DFT results

GW (G₀W₀@HSE06) gives ordered CdSe0.75Te0.25 (Cm, monoclinic) a computed electronic band gap of 1.58 eV.
OFR2 predicts that Ga2AlBSb4 (P3m1, trigonal) has a N(E) within ~0.2 eV of E_F of 0.040 states/eV per atom.
SCAN+rVV10 gives PbSbTe3 (P2_1/m, monoclinic) a computed electronic band gap of 0.00 eV.
PBEsol gives V2CuRuNi2Ga2 (C222, orthorhombic) a N(E) within ~0.2 eV of E_F of 0.850 states/eV per atom.
HSE06 predicts that LiAgAl2Se4 (I-42m) has an enthalpy of formation of -0.98 eV per atom.
optB88-vdW predicts that PbZn2Te3 (Imm2, orthorhombic) has an enthalpy of formation of -0.32 eV per atom.
r2SCAN gives InAl6Sb3As4 (C2/m) an average volume per atom of 21.1 Å³/atom.
EAM (force field) predicts that Ti2CuAg3 (P-6m2, hexagonal) (ε_biax = +0.75% in the (11-20) plane) (remark: without LO-TO splitting) has a maximum zone-center phonon frequency (no LO-TO splitting) of 283 cm-1.
r2SCAN+SOC predicts that Sc6Bi2PS3 (C2/m, monoclinic) has a N(E) within ~0.4 eV of E_F of 0.429 states/eV per atom.
r2SCAN predicts that PbCd2Se2S (Cm, monoclinic) has an average volume per atom of 30.7 Å³/atom.
r2SCAN predicts that ZnIn3AsTe4 (P1, triclinic) has a frequency of the lowest Γ-point optical mode (negative values denote imaginary frequencies) of 54.73 cm-1.
SevenNet-l3i5 (machine-learned potential) gives Sr2AuCu (Fm-3m, cubic) an enthalpy of formation of -0.37 eV per atom.
r2SCAN+D3(BJ) predicts that ordered W0.5Mo0.5S1.75Se0.25 (P3m1, trigonal) (ε_biax = +1.5% in the (0001) plane) has a strain along the (0001) plane normal of -0.555 %.
SOGGA predicts that Sr2CaSe3 (P-3m1, trigonal) has a conduction-band effective mass of 0.36 m0.
HISS predicts that Ti2AlN (P6_3/mmc, hexagonal) ([1-100] axis strained uniaxially by -2%) has a computed electronic band gap of 0.00 eV. Experimentally, unstrained Ti2AlN (MAX phase, P63/mmc) has a band gap of 0 eV (a metal, no gap).
SevenNet-0 (machine-learned potential) gives ordered Ba0.25Sr0.75O (Pm-3m, cubic) (ε_biax = +1% in the (001) plane) (remark: without LO-TO splitting) a maximum zone-center phonon frequency (no LO-TO splitting) of 283 cm-1.